First-principles data

| crystal | case | theory | remark | V(r = 0.35 Å) [eV] | V(r = 0.4 Å) [eV] | V(r = 0.45 Å) [eV] | V(r = 0.5 Å) [eV] | V(r = 0.6 Å) [eV] | V(r = 0.8 Å) [eV] |
|---|---|---|---|---|---|---|---|---|---|
| an isolated pair of neutral V and Nb atoms | lowest electronic state found, relative to the separate atoms | scalar-relativistic CCSD(T) | not checked against measurements | 4352.6 | 3011.4 | 2161.7 | 1587.1 | 899.0 | 297.5 |